RPBE on rescaled rev-vdW-DF2 geometries predicts that palladium replacing one silicon atom in the topmost atomic plane of the nickel/silicon-terminated (111) surface of NiSi (unit cell with b < a < c) (remark: the same calculation in rev-vdW-DF2 missed its lab check on pure metals) has a substitutional formation energy E_form (Pd supplied by solid palladium, Si removed to solid silicon) of 0.35 eV and an energy of segregation from the corresponding site 4.9 Å deep to this site (negative if favorable) of -0.86 eV. r²SCAN ΔSCF on r²SCAN+rVV10 geometries predicts that a surface Si atom (bonded to H and 2 Si, and to In of the adsorbate; 0.1 Å above the adsorbate-free surface's top heavy atom) beside reacted InCl3 (inserted into a surface Si-Si bond) on dimerized Si(100) (2×1) with a monolayer of H, one on each dimer atom (adsorption density 0.85 nm⁻²) (remark: its lab check passed, but had no case like this; other products may be lower) has a binding energy Eb of the silicon 2p3/2 level with respect to the vacuum level of the surface without adsorbates (calibrated to one measured line) of 104.03 eV, a silicon 2p3/2 core-electron binding energy shift (ΔCEBE) from the same level in the substrate of 0.18 eV, an initial-state component of the Si 2p3/2 binding energy shift with respect to the substrate line of -0.04 eV and a final-state contribution to the Si 2p3/2 core-level shift relative to the substrate peak of 0.22 eV. r²SCAN+rVV10 predicts that the reaction HfCl4 → HfCl3* + Cl* at a full inhibitor layer of ethanethiol (bound by EtSH → C2H5S* + ½ H2; 6.1 per nm²) on W(110) (clean surface) (A = 1.48 nm² per cell) (remark: not checked against measurements; a product has no bond to the surface, and might desorb; other bonds change too; the inhibitors move aside, over an unknown barrier) has a ΔE_rxn (separated reactants → adsorbed products) of -1.17 eV. r²SCAN+rVV10 gives initially bare β-Si3N4(10-10), after replacing 0.8 N per nm² by 3 F each (1.32 nm² cell) (remark: a rebuilt layer, which a real surface needn't reach) an avg. Bader partial charge prior to modification, surface Si binding 1 added F of 3.12 e, a mean atoms-in-molecules (AIM) Bader charge after the modification for surface Si having 1 added F in its coordination shell of 3.26 e, an average initial length of the Si–N back bonds left unbroken by the modification, for surface Si atoms that bond to 1 added F of 1.644 angstrom and an average length of the unbroken Si–N back bonds after surface modification, for surface Si atoms with 1 added F attached of 1.729 angstrom. transition-state theory on ωB97M-V//r²SCAN+rVV10 predicts that H2 adsorbed on a full inhibitor layer of (dimethylamino)trimethylsilane (bound by SiMe3(NMe2) + H* → SiC3H9* + C2H7N; 3.0 per nm²) on hydroxylated m-ZrO2(-111) with 4.5 bridging OH/nm² (cell footprint 1.33 nm², gas pressure set to 10 Pa) (remark: r2SCAN+rVV10 missed its lab check on layers' densities and losses) has a log10 of the equilibrium fractional coverage by the intact molecule at 250 °C, ignoring reactions of -6.1. r²SCAN gives SiC (silicon carbide) in No. 186 (4H, uniaxial tensile stress along [2-1-13]) a minimum Si–C distance at maximum stress among atoms that are neighbors in the unstrained crystal of 1.87 angstrom and a maximum Si–C bond length at peak stress (bonds as defined in the unstrained crystal) of 2.21 angstrom. LAK on r²SCAN geometries predicts that an O atom (bonded to 2 In, 1 Ga and 1 Zn; 3.11 Å from the defect) at an O vacancy holding two H (charge 0; as two H on metals; the missing O was bonded to 2 In, 1 Ga and 1 Zn; nearest metals Ga at 2.1 Å, In at 2.2 Å, Zn at 2.3 Å, In at 2.5 Å and Zn at 3.2 Å) in amorphous InGaZnO4 (remark: such values missed their lab check; a learned potential made the glass; the sign means little, as η is near 1) has a ¹⁷O QCC (C_Q) of 2.13 MHz. r²SCAN+rVV10 predicts that one Pd adatom on unsupported graphene with a hexagonal hexavacancy, one whole carbon ring taken out (relaxed adsorption geometry) has a QTAIM charge of Pd of 0.40 e, a Hirshfeld moment on Pd of 0.04 Bohr magnetons, a total magnetisation of 1 Bohr magnetons and a shortest Pd-C distance of 1.89 angstrom. PBE0-D3(BJ)//ωB97X-D3(BJ) predicts that the homogeneous gas reaction in which CrO2Cl2 and BH3 swap ligands to yield CrH(O)2Cl and BH2Cl (remark: not checked against measurements; a species has a lower, rearranged form) has a ΔrH(298 K) of -11.5 kJ mol⁻¹. r²SCAN-D4/SMD//B3LYP-D4 with no outer waters and a literature proton hydration energy predicts that the reaction [Ti(C6H4O2)(OH)2(H2O)2](aq) ⇌ [Ti(C6H4O2)(OH)3(H2O)]⁻(aq) + H⁺(aq) (ligand, in any protonation state: catecholate) (remark: the same calculation in ωB97M-V/SMD missed its lab check; the method's mean absolute error on like measurements is 4.0 log units) has an acidity constant pK_a at 25 °C of 4.4. r²SCAN molecular dynamics gives a recoiling Si atom in SiO2 (α-quartz structure, bonded to 4 O, 180-atom cell at 0 K, kicked about 3° off the line of one of its bonds, away from that neighbour, 66° from pointing at a bonded neighbour, 68° from the c axis, on a line that passes 1.4 Å from the Si atom 4.7 Å ahead, one trajectory after a recoil of 39.1 eV) a PKA displacement at t = 3.43 fs of 0.55 angstrom, a PKA displacement at t = 4.83 fs of 0.77 angstrom, a PKA displacement at t = 7.72 fs of 1.20 angstrom, a PKA displacement at t = 10.74 fs of 1.63 angstrom, a PKA displacement at t = 16.43 fs of 2.37 angstrom and a PKA displacement at t = 25.1 fs of 3.29 angstrom. ωB97M-V//ωB97X-D3(BJ) predicts that the gas-phase ligand exchange Rh(CH2CHCH2)(CO)2 + AlCl3 → RhCl(CO)2 + Al(CH2CHCH2)Cl2 (remark: not checked against measurements) has a ΔrH(298 K) of 163.1 kJ mol⁻¹, a Gibbs free energy of reaction at 100 °C and 1 bar of 150.0 kJ mol⁻¹, a Gibbs free energy of reaction at 200 °C and 1 bar of 146.6 kJ mol⁻¹, a Gibbs free energy of reaction at 300 °C and 1 bar of 143.3 kJ mol⁻¹ and a Gibbs free energy of reaction at 400 °C and 1 bar of 139.9 kJ mol⁻¹. PBEsol on r²SCAN+rVV10 geometries predicts that a polar o-phase (Pca21) Hf0.5Zr0.5O2 (100) film with 6 layers of metal ions and vacuum on both sides (polar axis along c, alternating Hf and Zr planes, 4 H2O adsorbed per 26 Å² surface cell on each side) (remark: not checked against measurements) has an E − E_ref (ref.: bulk monoclinic P21/c with isolated H2O at 0 K) of -226.7 meV per cation and an E(parent bulk) − E(monoclinic P21/c bulk) of 55.2 meV per cation. r²SCAN + SOC gives ZrIn2 intermetallic in No. 141 (relaxed using the r2SCAN functional) a vF (Fermi-surface average) of 6.02 ×10⁵ m/s. r²SCAN+rVV10 gives the etch step (*N)(*O)2Si(NH2) + HF(g) + H2O(g) → (*N)(*O)2SiF + H2O(g) + NH3(g) (HF replacing NH2, with H2O as the proton's relay) on amorphous Si2N2O surface bearing 1.7 NH2 groups, 3.4 OH groups and 3.4 NH groups per square nanometer (1.18 nm² slab cell, reaction at the Si with starting bonds of 1.63 and 1.64 Å to O and 1.71 and 1.72 Å to N, of which the 1.71 Å one is cleaved) (remark: one patch of a glass that a learned potential made; one site of one small amorphous model; the surface is metastable, as it has a lower form) a ZPE correction to the activation energy from the adsorbed state of 0.00 eV, a ΔZPE (separated reactants → TS) of 0.21 eV and a ZPVE correction to ΔE_coads of the two molecules in the pre-reaction state of 0.20 eV. r²SCAN-D4//ωB97X-D3(BJ) predicts that the gas-phase dissociative electron attachment e⁻ + Si(vinyl) → Si⁻ + C2H3 (remark: not checked against measurements) has a reaction threshold energy from thermochemistry at 0 K of 1.84 eV. r²SCAN+rVV10 gives the short-circuited RuO2(101)/wz-GaN(0001)/RuO2(101) heterostructure with each electrode terminated by its O plane (tFE = 8 cation layers, rutile RuO2 strained to the FE lattice, monodomain) (remark: the same calculation in HSE06 missed its lab check; the electrode is strained by up to 5.2%; an electrode reconstructed; an interface reacted; in GaN, electron barriers came out too high and hole barriers too low) an electron injection barrier at the electrode from which the polarization points away of 1.69 eV, a Schottky barrier for electrons ΦBn (P toward the contact) of 0.89 eV, a hole Schottky barrier height with polarization pointing away from the interface of 0.66 eV and a Schottky barrier for holes ΦBp (P toward the contact) of 1.46 eV. GGA-PBEsol gives randomly distributed substitutional Al on Nb sites in Al3Nb (niobium trialuminide) in No. 139 (D0₂₂ structure, 12.0 defects per 100 lattice sites, i.e. 48% of the Nb sublattice) (remark: a cell changed shape, which a film might not allow) an RMS atomic displacement from lattice sites of 0.08 angstrom and a largest principal strain against the perfect crystal at equal volume (in any cell, uncertain by up to 2 points) of 4.5 %. LAK on r²SCAN geometries predicts that an In atom (bonded to 5 O; 3.37 Å from the defect) at interstitial H (charge -1; as H on metal; nearest metals In at 1.8 Å, In at 2.2 Å, In at 2.8 Å, In at 3.4 Å and In at 3.5 Å) in In2O3 (amorphous) (remark: such values missed their lab check, which had only other elements; a learned potential made the glass; usually not the lowest form at this charge) has a nuclear quadrupole interaction constant C_Q(¹¹⁵In) of 324 MHz. GGA-PBEsol gives KTaO3 (perovskite) ((001) film at 0% biaxial strain, space group Pm-3m, pseudocubic axes a ≤ b, single domain at 0 K and fixed strain) (remark: the same calculation in r2SCAN+rVV10 missed its lab check; the soft mode is very sensitive to the pseudopotentials) an average static dielectric constant of 330, an out-of-plane ε(0) of 318, a static dielectric constant along a of 336, a b-axis static k value of 336 and a static dielectric tensor component εcc of 318. rev-vdW-DF2 predicts that incoming H atom adsorbed on Rh(111) with 2.0 CH2CHCH2 per nm² already on the surface (in-plane cell area 1.01 nm²) (remark: this method missed its lab check on clean surfaces) has a formation energy relative to H2(g) of -0.51 eV and an adsorption energy difference from the bare surface (positive if weaker) of 0.01 eV. r²SCAN-D4//ωB97X-D3(BJ) gives gaseous Ru(acac)(CO) (name: (acetylacetonato)(carbonyl)ruthenium) (remark: not checked against measurements) a vertical ionization energy of 7.41 eV, an IP_ad of 7.08 eV and an EA_v of 1.18 eV. HSE06 + transition-state theory with r²SCAN prefactors gives oxygen vacancy (V_O) in amorphous indium gallium zinc oxide with In:Ga:Zn = 3:2:1 (independent structural model 5 with 174 atoms) (remark: a learned potential made the glass; not checked against measurements) a log10(D [cm²/s]) (q = +2, T = 100 °C) of -19.0, a log10(D [cm²/s]) (q = +2, T = 200 °C) of -15.2, a log10(D [cm²/s]) (q = +2, T = 300 °C) of -12.7 and a log10(D [cm²/s]) (q = +2, T = 400 °C) of -11.0. optB88-vdW//rev-vdW-DF2 predicts that decomposition of adsorbed AlH(CH3)2 to adsorbed AlH(CH3) and adsorbed CH3 on Al/Ir-terminated IrAl(110) (remark: the same calculation in rev-vdW-DF2 missed its lab check; a bond is so stretched that an adsorbate may be little more than its pieces; it probably has a faster way to split) has a barrier height from the adsorbed reactant to the transition state of 0.42 eV.